DFT results

Crystal; Space group; Case; Method; Result
Sn2CN4; Aea2, No. 41; -; r²SCAN; "lowest optical phonon at the zone centre (negative if imaginary) 39.10 cm⁻¹; mean electronic relative permittivity 4.056; long-wavelength refractive index (mean over directions) 2.014"
Cs2TlCl3; Immm; -1.5% biaxial strain in the (001) plane; r²SCAN; lowest optical phonon at the zone centre (negative if imaginary) -39.65 cm⁻¹